Simulation summary

ordered NiSi0.25Ge0.75 (No. 6), (100) biaxial strain, ε = -1.6%; PBEsol; unit-cell edge length a 5.356 Å; lattice constant b 3.378 Å; c 5.584 Å; mass per unit volume 7.903 g/cc; nearest-neighbor distance averaged over all atoms 2.307 Å; minimum distance from Si to its nearest neighbors 2.257 Å
CuTlO2 (No. 123), under 12 GPa; PBE; unit-cell edge length a 3.913 Å; c 3.179 Å; mass per unit volume 10.23 g/cc; nearest-neighbor distance averaged over all atoms 2.097 Å; mean bond length between the Tl site and its 8 nearest neighbours 2.521 Å